Computed values

Ce3AlC [R-3m], Ga at the Al position (Ga_Al), 1 in every 7 substituted
functional: DFT-PBEsol
lattice parameter a: 6.864 Å
lattice constant c: 8.404 Å
average distance from the dopant site to its 12 nearest neighbors: 3.417 Å
ΔV/V (per-atom volumes): -0.204 %

Y3AlSe2 [Immm], (001) surface, 12.7 Å film
functional: DFT (r2SCAN)
surface energy σ: 1.04 J/m²

BiSO3F [P21/m]
functional: DFT (LDA)
calculated minimum direct band gap: 3.076 eV

Ca3SnF2 [Cmcm], Cd substituting for Ca (4-fold site), 1 in 12
functional: DFT (LDA)
substitution energy E_sub: 2.84 eV

CaYPd4Al2 [P-6m2], Ta substituting for Y, 1 in 4
functional: DFT (r2SCAN)
lattice parameter a: 4.318 Å
lattice constant c: 9.240 Å
average distance from the dopant site to its 8 nearest neighbors: 2.814 Å
ΔV/V (per-atom volumes): -2.297 %

Pt5S4Se3Te3 [P3m1], neutral antisite Te on the S sublattice (Te_S) (site 3 of 4), cell size N_atoms = 45
functional: DFT (r2SCAN)
D(E) averaged from about 0.4 eV below to about 0.4 eV above EF: 0.254 states/eV per atom

(100)-oriented CaCu2GeSe4 surface [I-42m], 12.2 Å thin film
functional: HSE12s
IP: 5.71 eV

ScInN2 [C2/c], neutral vacant N site (Va_N) (next to 4 In and 2 Sc), cell size N_atoms = 32
functional: DFT (r2SCAN)
average displacement of first-nearest-neighbor atoms away from the defect site: -0.003 Å
displacement d_max of the most displaced host atom: 0.144 Å

(11-20)-oriented NiCu3Al3 surface [R3m], 6.7 Å thin film
functional: HSEsol
calculated VBM–CBM gap: 0.00 eV

(110)-oriented Sr2ZnPAs surface [Cmc21], 12.2 Å thin film
functional: HISS
IP: 3.08 eV

(100)-oriented Hf3Si surface [I4/mmm], 4.1 Å thin film
functional: DFT (r2SCAN)
surface energy σ: 1.67 J/m²

(100)-oriented BaSrPtO3 surface [C2/m], 12.9 Å thin film
functional: DFT (r2SCAN)
surface energy σ: 0.63 J/m²

Y3IrPd2Al3 [P31m], neutral antisite Al on the Y sublattice (Al_Y), cell size N_atoms = 27
functional: DFT (r2SCAN)
D(E) averaged from about 0.4 eV below to about 0.4 eV above EF: 0.608 states/eV per atom

HfZrPd2Ge2 [Pmn21]
functional: DFT (r2SCAN)
Debye characteristic temperature from elastic data: 366.6 K

Sr2As [I4/mmm], neutral As interstitial, 30-atom cell
functional: hybrid DFT (HSE06)
calculated HOMO-LUMO gap: 0.000 eV
largest single-site spin moment (m_max): 0.047 μ_B

Li2RhGa [F-43m], neutral antisite Rh on the Ga sublattice (Rh_Ga), cell size N_atoms = 32
functional: SCAN+rVV10
remark: doubtful: the cell isn't fully relaxed
D(E) averaged from about 0.4 eV below to about 0.4 eV above EF: 0.389 states/eV per atom

Ti2N2O [Cmc21], (010) surface, 9.0 Å film
functional: DFT (r2SCAN)
IP: 4.94 eV

(100)-oriented Mg6AuZn surface [I4/mmm], 6.8 Å thin film
functional: DFT (r2SCAN)
D(E) averaged from about 0.2 eV below to about 0.2 eV above EF: 0.358 states/eV per atom

HfZr2Rh2NiAl3 [Amm2]
functional: hybrid DFT (HSE06)
D(E) averaged from about 0.2 eV below to about 0.2 eV above EF: 0.383 states/eV per atom

RuNi3Al4 [P4/mmm], Cu at the Ni position (Cu_Ni) (next to 8 Al and 6 Ni), 1 in every 12 substituted
functional: hybrid DFT (HSE06)
substitution energy E_sub: 1.13 eV

Ba3Cu3Si2 [R-3m]
functional: vdW-DF-cx
D(E) averaged from about 0.4 eV below to about 0.4 eV above EF: 0.389 states/eV per atom

YIn7 [Fm-3m]
functional: r2SCAN+SOC
D(E) averaged from about 0.4 eV below to about 0.4 eV above EF: 0.462 states/eV per atom

Ti2CrZn [P4/mmm]
functional: PET-OMat-S (machine-learned potential)
polycrystalline shear modulus in the Voigt-Reuss-Hill approximation: 33.23 GPa
E_VRH: 91.30 GPa
elastic stiffness constant C11: 182.0 GPa
elastic stiffness constant C12: 99.66 GPa
elastic stiffness constant C13: 95.08 GPa
elastic stiffness constant C33: 147.8 GPa

Mg5AuZn2 [I4/mcm], Hg at the Au position (Hg_Au), dopant: Hg, 25%
functional: DFT (r2SCAN)
average distance from the dopant site to its 10 nearest neighbors: 2.999 Å
ΔV/V (per-atom volumes): 1.447 %

RuIr [I41/amd], (110) surface, 6.7 Å film
functional: DFT (LDA)
work function: 4.59 eV

Al3Ga3P5As [P1]
functional: PET-OMAD-S (machine-learned potential)
polycrystalline shear modulus in the Voigt-Reuss-Hill approximation: 42.49 GPa
E_VRH: 107.8 GPa
highest phonon frequency at q = 0 for the cell used in the calculation: 430.1 cm^-1
ΔH_mix relative to Ga6P5As (C2) and Al6P5As (C2): 3.919 meV per atom
ν_VRH: 0.268
Vickers hardness predicted by an empirical model: 6.415 GPa

MgRuAs [P4/nmm], Mn at the Ru position (Mn_Ru), 1 in every 8 substituted
functional: DFT (r2SCAN)
substitution energy E_sub: 0.20 eV

(101)-oriented Nb4CoAs surface [P4/mcc], 7.8 Å thin film
functional: SevenNet-l3i5 (machine-learned potential)
surface energy σ: 1.63 J/m²

Ti4NbCN4 [R-3m], neutral Ti vacancy (next to 3 C and 3 N), 40-atom cell, from the pure elements
functional: DFT (r2SCAN)
ΔEf: 5.30 eV

Cr2Fe5 [I4/mmm]
functional: DFT (r2SCAN)
net magnetization: 1.67 μB per atom

Pt3AgCu8, (001)-oriented slab, ~13 Å thick ({111} of the parent cubic lattice)
functional: hybrid DFT (HSE06)
work function: 4.66 eV

CdZn3Se2Te2 [P3m1], In at the Cd position (In_Cd), 1 in every 4 substituted
functional: SevenNet-0 (machine-learned potential)
substitution energy E_sub: 0.05 eV